According to DFT-r2SCAN, tribarium diantimonide [P-3m1] has a mean electron mass of 0.40 m_e.